[rev-vdW-DF2 with HSE06 band edges] baddeleyite-type HfO₂, Ni_Hf, using elemental reference phases for the atomic chemical potentials (remark: not checked against measurements): formation energy (EF = Eg/2) = 8.79 eV, most stable charge state with the Fermi level at midgap = -2 e
[rev-vdW-DF2 with HSE06 band edges] h-BN (P63/mmc), interstitial W, with the pure elements as reservoirs (remark: a lower state may be missing; not checked against measurements): formation energy (EF = Eg/2) = 6.18 eV, most stable charge state with the Fermi level at midgap = 0.00 e
[rev-vdW-DF2 with HSE06 band edges] B-Ta₂O₅, Y_Ta, using elemental reference phases for the atomic chemical potentials (remark: not checked against measurements): formation energy (EF = Eg/2) = 1.02 eV, most stable charge state with the Fermi level at midgap = -2 e
[r²SCAN with HSE06 band edges] 4H-SiC, Gd_Si, Wyckoff 2a site with 4 C neighbours, mean distance 1.88 Å, chemical potentials set to the elemental phases (remark: not converged with the cell's size; the guest's 4f shell is frozen; not checked against measurements): formation energy (EF = Eg/2) = 3.92 eV, most stable charge state with the Fermi level at midgap = -1 e
[r²SCAN with HSE06 band edges] sapphire (Al₂O₃), Mnᵢ, using elemental reference phases for the atomic chemical potentials (remark: a lower state may be missing; not checked against measurements): formation energy (EF = Eg/2) = 5.35 eV, most stable charge state with the Fermi level at midgap = 2 e
[HSE06] rhombohedral ZnInGaO₄ (#160), Pt_In, using elemental reference phases for the atomic chemical potentials (remark: a lower state may be missing; a hybrid suits this metal reservoir poorly; not checked against measurements): formation energy (EF = Eg/2) = 2.26 eV, most stable charge state with the Fermi level at midgap = 1 e, formation energy in the +1 charge state with the Fermi level at the valence band maximum = 0.74 eV
[r²SCAN with HSE06 band edges] monoclinic B₄C (#8), P_C, Wyckoff 2a site with 6 B neighbours, mean distance 1.74 Å, chemical potentials set to the elemental phases (remark: not checked against measurements): formation energy (EF = Eg/2) = 1.23 eV, most stable charge state with the Fermi level at midgap = 1 e
[rev-vdW-DF2 with HSE06 band edges] AlN, substitutional vanadium impurity at the Al site, using elemental reference phases for the atomic chemical potentials (remark: not checked against measurements): formation energy (EF = Eg/2) = 2.54 eV, most stable charge state with the Fermi level at midgap = 1 e
[HSE06] 2H-WSe₂, Zn_W, using elemental reference phases for the atomic chemical potentials (remark: a hybrid suits this metal reservoir poorly; not checked against measurements): formation energy (EF = Eg/2) = 3.96 eV, most stable charge state with the Fermi level at midgap = -1 e, formation energy in the 0 charge state with the Fermi level at the valence band maximum = 4.38 eV, formation energy in the -1 charge state with the Fermi level at the valence band maximum = 4.71 eV, formation energy in the -2 charge state with the Fermi level at the valence band maximum = 5.87 eV
[rev-vdW-DF2 with HSE06 band edges] orthorhombic ZrO₂ (#29), Mnᵢ, using elemental reference phases for the atomic chemical potentials (remark: a lower state may be missing; not checked against measurements): formation energy (EF = Eg/2) = 2.33 eV, most stable charge state with the Fermi level at midgap = 2 e
[rev-vdW-DF2 with HSE06 band edges] 3R-MoS₂, Ge_S, Wyckoff 3a site with 3 Mo neighbours, mean distance 2.40 Å, chemical potentials set to the elemental phases (remark: not checked against measurements): formation energy (EF = Eg/2) = 2.65 eV, most stable charge state with the Fermi level at midgap = -1 e
[r²SCAN+rVV10 with HSE06 band edges] AlSb, Mo_Al, using elemental reference phases for the atomic chemical potentials (remark: not checked against measurements): formation energy (EF = Eg/2) = 3.25 eV, most stable charge state with the Fermi level at midgap = 0.00 e
[HSE06] alpha-GeSe, Niᵢ, using elemental reference phases for the atomic chemical potentials (remark: a lower state may be missing; a hybrid suits this metal reservoir poorly; not checked against measurements): formation energy (EF = Eg/2) = 0.58 eV, most stable charge state with the Fermi level at midgap = 1 e, formation energy in the +2 charge state with the Fermi level at the valence band maximum = -0.39 eV, formation energy in the +1 charge state with the Fermi level at the valence band maximum = -0.10 eV, formation energy in the 0 charge state with the Fermi level at the valence band maximum = 0.67 eV
[HSE06] monoclinic As₂Se₃, Na_As, occupying the 4e lattice site, which has 3 selenium nearest neighbours at 2.42 Å on average, with atoms exchanged with the pure elemental phases (remark: not checked against measurements): formation energy (EF = Eg/2) = -0.82 eV, most stable charge state with the Fermi level at midgap = 0.00 e, formation energy in the +2 charge state with the Fermi level at the valence band maximum = -1.88 eV, formation energy in the 0 charge state with the Fermi level at the valence band maximum = -0.82 eV, formation energy in the -2 charge state with the Fermi level at the valence band maximum = 1.92 eV
[rev-vdW-DF2 with HSE06 band edges] zincblende Ge₀.₅Si₀.₅, Au_Ge, using elemental reference phases for the atomic chemical potentials (remark: not checked against measurements): formation energy (EF = Eg/2) = 1.28 eV, most stable charge state with the Fermi level at midgap = -1 e
[HSE06] argutite (GeO₂), N_O, using elemental reference phases for the atomic chemical potentials (remark: not checked against measurements): formation energy (EF = Eg/2) = 4.43 eV, most stable charge state with the Fermi level at midgap = 0.00 e, formation energy in the 0 charge state with the Fermi level at the valence band maximum = 4.43 eV, formation energy in the -1 charge state with the Fermi level at the valence band maximum = 6.64 eV